Computed values

crystal  symmetry  system  theory  remark  result
amorphous mixed oxide of indium, gallium and zinc in the atomic proportions 1:2:1  -  O atom (bonded to 1 In, 1 Ga and 1 Zn; 2.28 Å from the defect) at an O vacancy with one H 3.9 Å away (charge -1; as H on metal; the missing O was bonded to 2 Ga and 1 Zn; the metals nearest to the vacant site are Ga at 1.3 Å, Ga at 2.1 Å, In at 2.1 Å, Ga at 3.3 Å and Ga at 3.4 Å)  r2SCAN meta-GGA  such values missed their lab check; a learned potential made the glass; metals trap two of the electrons, and in HSE06 such forms are almost never as stable as charge +1  ¹⁷O quadrupole coupling constant (C_Q) 6.41 MHz; η (EFG) 0.54
the product complex of the gas-phase ligand exchange ReCl5 + Al(CH3)3 → Re(CH3)Cl4 + Al(CH3)2Cl  -  triplet  ωB97X-D3(BJ)  -  entropy change from the isolated reactants at 298 K and 1 bar -177.9 J/(mol K); additional inter-reactant Cl–Al bond distance 2.32 Å; Mayer bond order for the additional inter-reactant Cl-Al bond 0.59; Hirshfeld partial charge summed over the first reactant's atoms -0.03 e; net unpaired spin population on the atoms from the first reactant 2.00
vacancy on the Si site near the SiO2-on-4H-SiC(1-100) interface  -  in 4H-SiC, d = 5.5 Å from interface 1, site CN = 4 (C)  HSE06 hybrid DFT  one site in one model; this method missed its lab check  isotropic C-13 HFC of the atom with the most spin, q = -3 137.0 MHz
protolytic elimination of HCl from W(NH2)3Cl3 + NH3 to form W(NH2)4Cl2 in the gas phase  -  -  ωB97M-V//ωB97X-D3(BJ)  this method missed its lab check on activation energies  enthalpy of the singlet transition state for step 2 of 2 relative to the separated reactants at 298 K 25.1 kJ mol⁻¹
InGaZnO4 in the amorphous state  -  one Kr atom, at the bottleneck of one simulation cell, centered 1.64 Å from the nearest atom of the unperturbed glass, shortest guest–host contact Kr···Zn 2.60 Å  r²SCAN on r²SCAN+rVV10 geometries  not checked against measurements; a learned potential made the glass; bonds of the glass change; the gas only turns or shifts at the saddle; one of the path's saddles is unconfirmed, so the barrier may be too low; a lower path may be missing  gas permeation barrier, taken as the maximum insertion energy along the easiest path through the glass with respect to the free gas 5.33 eV; bottleneck energy of the easiest diffusion path through the glass, relative to the most stable site 3.89 eV
an S vacancy near the interface of amorphous SiO2 on monolayer MoS2  -  1.5 Å into the monolayer MoS2 from interface 1, at a site bonded to 3 Mo, Fermi level at the VBM of monolayer MoS2, against orthorhombic S8  HISS  one site in one model; a broken-symmetry spin state; not checked against measurements  E^f (q = -1) 4.34 eV
rutile GeO2 (P42/mnm) with Mo on 4.17% of the Ge sites (1.5×10²¹ cm⁻³)  -  periodic array of neutral dopants, at the undoped r2SCAN lattice, no spin-orbit coupling  r2SCAN meta-GGA  not checked against measurements  mean energy of the lowest minority-spin Mo d level in the conduction band above the valence band edge 3.58 eV; bottom of the lowest minority-spin Mo d level in the conduction band, above the valence band edge 3.46 eV; upper edge of the lowest minority-spin Mo d band in the conduction band, above the VBM 3.70 eV; filling fraction of the lowest-lying minority-spin Mo d state in the conduction band 0.0 %; Mo contribution to the lowest Mo d level in the conduction band, minority-spin channel 78 %
MoP  P-6m2  (10-10) surface, WC-type structure, 16.8 Å slab, cut between atomic planes 1.87 Å apart, with P outermost on one side and Mo on the other, reconstructed in a cell of 6.36 × 6.47 Å, on the side cut with Mo outermost, for the P atom 0.90 Å below the outermost atom  r2SCAN meta-GGA  r2SCAN probably overstates the clean faces' magnetism  Bader effective charge Q -0.82 e; minimum P-Mo distance 2.407 Å
TiO2(001) (anatase, hydroxylated, terminal OH at 4.7 nm⁻²)  -  N atom (bonded to H and 2 C, and to Ti of the surface) of intact adsorbed HNMe2, adsorbed at a surface density of 0.78 × 10¹⁴ per cm²  HSE06 ΔSCF on r²SCAN+rVV10 geometries  not checked against measurements; the real surface's full reconstruction is left out; at best metastable, as a reacted form is lower  shift in N 1s binding energy relative to N bonded to H and 2 C in HNMe2 gas 0.71 eV
cluster of 3 Zn atoms on a MoSe2 monolayer  -  unreacted with the surface  DFT (PBEsol)  the same calculation in r2SCAN+rVV10 missed its lab check; the heaped form may be barely stable, or a saddle  heaped or upright form energy, taken relative to the flat-lying form 0.70 eV
gaseous CrO2(OH)(OiPr)  -  name: hydroxo(isopropoxo)dioxochromium  G0W0@ωB97X-D3(BJ)//ωB97X-D3(BJ)  not checked against measurements  electron binding energy of occupied level 7, numbered downward from the highest with degenerate levels taken together 13.4 eV; electron binding energy of occupied level 8, numbered downward from the highest with degenerate levels taken together 13.7 eV; electron binding energy of occupied level 9, numbered downward from the highest with degenerate levels taken together 14.0 eV; electron binding energy of occupied level 10, numbered downward from the highest with degenerate levels taken together 14.1 eV; electron binding energy of occupied level 11, numbered downward from the highest with degenerate levels taken together 14.5 eV; electron binding energy of occupied level 12, numbered downward from the highest with degenerate levels taken together 14.7 eV
SiHCl3* → SiCl3* + H* on Cl-precovered, Si-terminated TaSi2(10-12) (7.9 Cl/nm²)  -  A = 1.53 nm²  RPBE//rev-vdW-DF2  the surface itself rearranges; the layer rearranges into a lower form than its reference; counts from the reactant's rearranged layer; the top may be too high, as its layer is in a higher form than the reactant's; may include a further rebuilding of the surface; the reactant is unbound in this method, so this means little  transition-state energy relative to the adsorbed reactant 2.59 eV